Computed values

crystal, symmetry, case, method, remark, result
RhAl0.75Mn0.25, Pm-3m, random alloy, r2SCAN meta-GGA, -, mean absolute spin magnetic moment within Rh atomic spheres 0.11 μB; mean absolute spin magnetic moment within Mn atomic spheres 3.93 μB
YMgCu4, F-43m, dilute Si solute, r2SCAN meta-GGA, it replaces Cu; with a chemical potential of -0.24 eV for the replaced atom, enthalpy of dissolution of the solute from its elemental form -0.95 eV
La3Au3Bi4, I-43d, C on Bi's site, r2SCAN+rVV10 with HSE06 band edges, -, unpaired-spin count for q = +1 0.00; unpaired-spin count for q = 0 1; unpaired-spin count for q = -1 0.00
Mn0.25In0.75Pd3, I4/mmm, random alloy, r2SCAN meta-GGA, -, volume per atom 16 Å^3/atom